When LaPt3B [P4mm] is calculated with PET-OMat-S (machine-learned potential), the lowest zone-center optical phonon frequency (negative if imaginary) is 75.10 1/cm.